{"formula": "Ba2Sr6Ca", "sg": "C2/m", "case": "(001) surface, 11.9 Å film", "xc": "r2SCAN+SOC", "work function [eV]": 2.18}
{"formula": "BiIrS", "sg": "Pca21, no. 29", "case": "(100) surface, 9.2 Å thick", "xc": "r2SCAN+rVV10+SOC", "work function [eV]": 4.58}
{"formula": "SbSeTe", "sg": "C2/m, no. 12", "case": "(100) surface, 18.8 Å thick", "xc": "r²SCAN", "work function [eV]": 5.43}
{"formula": "Cu2Ni3Sn2", "sg": "Cm", "case": "(010) surface, 9.7 Å film", "xc": "r²SCAN", "work function [eV]": 4.54}
{"formula": "Co3Ti", "sg": "P63/mmc, no. 194", "case": "(10-10) surface, 10.9 Å thick", "xc": "r²SCAN", "remark": "doubtful", "work function [eV]": 4.78}
{"formula": "CoSi2Ta2", "sg": "C2/m, no. 12", "case": "(100) surface, 4.2 Å thick", "xc": "PBEsol", "work function [eV]": 4.44}
{"formula": "In2CoNiSb2", "case": "(11-20) film, about 9 Å thick ({110} on the underlying cubic axes)", "xc": "optPBE-vdW", "work function [eV]": 4.61}
{"formula": "Ti2NbIn", "sg": "P4/mmm", "case": "(110) surface, 9.4 Å film", "xc": "r²SCAN", "work function [eV]": 4.44}
{"formula": "Au4Nb", "case": "(0001) film, t_film ≈ 12 Å, surface ∥ parent {111}_cubic, outermost Au → Ag", "xc": "WC", "work function [eV]": 4.51}
{"formula": "In3La3RhSn2", "sg": "P-62m, no. 189", "case": "(10-10) surface, 19.9 Å thick", "xc": "r2SCAN+SOC", "work function [eV]": 3.20}
{"formula": "NiPdSnTi", "sg": "F-43m, no. 216", "case": "(110) surface, 11.0 Å thick", "xc": "r2SCAN-L", "work function [eV]": 4.37}
{"formula": "ScZrCoSi2", "sg": "C2/m", "case": "(001) surface, 8.2 Å film", "xc": "HSE06", "work function [eV]": 3.41}
{"formula": "CoZnZr", "sg": "P-62m, no. 189", "case": "(10-10) surface, 5.9 Å thick", "xc": "HSE06", "work function [eV]": 3.67}
{"formula": "Co4MnPd", "sg": "P2/m, no. 10", "case": "(110) surface, 6.6 Å thick", "xc": "PBEsol", "work function [eV]": 4.56}
{"formula": "LaPtBN", "sg": "P4/nmm", "case": "(100) surface, 3.8 Å film", "xc": "r2SCAN+SOC", "work function [eV]": 2.82}
{"formula": "CCrGaNb", "sg": "P63mc, no. 186", "case": "(11-20) surface, 4.5 Å thick", "xc": "PBEsol", "work function [eV]": 3.79}
{"formula": "LiNi2Si", "sg": "Fm-3m", "case": "(110) surface, 5.8 Å film", "xc": "HISS", "work function [eV]": 3.81}
{"formula": "Ir8Ti", "sg": "I4/mmm, no. 139", "case": "(110) surface, 17.2 Å thick", "xc": "PBEsol", "work function [eV]": 5.37}
{"formula": "BaPtAuBiSb", "sg": "P21/m", "case": "(010) surface, 4.8 Å film", "xc": "r²SCAN", "work function [eV]": 3.16}
{"formula": "Pt3Te2", "sg": "R32, no. 155", "case": "(0001) surface, 10.6 Å thick", "xc": "SCAN+rVV10", "work function [eV]": 5.29}
{"formula": "indium(I) selenide", "sg": "P-3m1, no. 164", "case": "(11-20) surface, 8.1 Å thick", "xc": "rMS-RPBEl", "work function [eV]": 3.76}
{"formula": "Au2Ti", "sg": "I4/mmm, no. 139", "case": "(101) surface, 15.8 Å thick", "xc": "SOGGA", "work function [eV]": 4.94}
{"formula": "GaAl2P2Sb", "sg": "I-4m2", "case": "(100) surface, 6.0 Å film", "xc": "LDA", "remark": "doubtful", "work function [eV]": 5.11}
{"formula": "In2Ir", "sg": "Fm-3m, no. 225", "case": "(110) surface, 8.9 Å thick", "xc": "LDA", "work function [eV]": 4.61}